DFT results

non-crystalline In–Ga–Zn oxide with [In]:[Ga]:[Zn] = 3:2:1, O atom (bonded to 1 In, 1 Ga and 1 Zn; 3.66 Å from the defect) at interstitial H (charge +1; as a hydroxyl; nearest metals Ga at 2.4 Å, In at 2.6 Å, In at 2.9 Å, In at 2.9 Å and In at 3.1 Å) by DFT-r2SCAN (remark: not checked against measurements; a learned potential made the glass; includes a lasting rearrangement of the glass; without the cell's charged background, about 0.2 eV higher per unit of positive charge; with the core hole its sign may differ) => initial-state O 1s binding-energy shift (relative to its element's mean in the defect-free film) -0.12 eV, initial-state O 1s binding-energy shift (relative to the same atom without the defect) 0.00 eV